First-principles data

Formula, Space group, System, measured, Method, Remark, Result
MgCdZnS3, P3m1, -, -, DFT (PBEsol), -, orientationally averaged effective hole mass (harmonic average) 0.441 m_e; Voigt–Reuss–Hill shear modulus 20.83 GPa; modulus of elasticity (Hill average) 56.40 GPa; C11 96.71 GPa; C12 47.57 GPa
Cd3ZnPbSeTe4, C222, -, -, rSCAN, doubtful, orientationally averaged effective hole mass (harmonic average) 0.532 m_e
Cu2V2O7, C2/m, -, -, PBE+U, doubtful, orientationally averaged effective hole mass (harmonic average) 5.359 m_e
MgGeO3, C2/c, -, -, DFT (PBE), doubtful, orientationally averaged effective hole mass (harmonic average) 4.342 m_e
Li4NCl, R-3m, -, -, WC, doubtful, orientationally averaged effective hole mass (harmonic average) 0.924 m_e
ZnCdPb2O4, I4mm, -, -, r²SCAN+rVV10, -, orientationally averaged effective hole mass (harmonic average) 0.967 m_e
BaAl2ZrO6, P4/mmm, -, -, DFT (PBE), -, orientationally averaged effective hole mass (harmonic average) 0.808 m_e
MoTe2, -, "two-dimensional crystal, ΔL/L_0 = +1.6% along the in-plane direction orthogonal to a shortest lattice vector, other dimensions clamped", -, DFT (LDA), -, orientationally averaged effective hole mass (harmonic average) 0.631 m_e; E_strain 2.588 meV atom⁻¹; uniaxial membrane stress (negative in compression) 1.433 N/m
NaBiS2, R-3m, -, -, PW91, doubtful, orientationally averaged effective hole mass (harmonic average) 0.840 m_e
La3Y3TaNbO14, P1, "biaxially strained by +1.6% in the (001) plane, cell otherwise fixed", -, SCAN, -, orientationally averaged effective hole mass (harmonic average) 2.010 m_e
ScTaCl8, P2, +6.75% shear strain between [010] and [100], -, PBE+D3(BJ), doubtful, orientationally averaged effective hole mass (harmonic average) 2.151 m_e
Mg2Zn3O5, R3m, -0.75% equibiaxial strain in (11-20), -, DFT (PBEsol), -, orientationally averaged effective hole mass (harmonic average) 0.765 m_e; E_strain 1.010 meV atom⁻¹; avg. in-plane stress (+ = tension) -1.637 GPa
Hf2SnGeO8, Immm, -, -, DFT (PBEsol), -, orientationally averaged effective hole mass (harmonic average) 1.640 m_e; Voigt–Reuss–Hill shear modulus 101.6 GPa; modulus of elasticity (Hill average) 263.3 GPa; Poisson's ratio (Voigt–Reuss–Hill average) 0.296; polycrystalline P-wave velocity 6.590 km s⁻¹
zinc-blende GaP, F-43m, +4.5% shear strain between [110] and [001], "unstrained GaP (sphalerite, F-43m): hole mass 0.67 m_e", DFT (LDA), -, orientationally averaged effective hole mass (harmonic average) 0.209 m_e
NaLiBi2O6, R3, -, -, DFT (PBE), doubtful, orientationally averaged effective hole mass (harmonic average) 6.223 m_e
ScInGaN3, Imm2, -, -, optB88-vdW, -, orientationally averaged effective hole mass (harmonic average) 0.816 m_e; Voigt–Reuss–Hill shear modulus 51.30 GPa; modulus of elasticity (Hill average) 136.6 GPa; Poisson's ratio (Voigt–Reuss–Hill average) 0.331; polycrystalline P-wave velocity 6.210 km s⁻¹